r2SCAN gives tetragonal Fe3Pd4Cu(112) surface [No. 123] a vacuum work function of 4.69 eV.

r2SCAN predicts that trigonal Hf2TiC3(10-12) surface [No. 164] has a vacuum work function of 4.26 eV.

r2SCAN predicts that orthorhombic Sc6Au5Cd(132) surface [No. 65] has a vacuum work function of 3.76 eV.

r2SCAN gives rhombohedral Ag6VF12(01-12) surface [No. 148] a vacuum work function of 6.45 eV.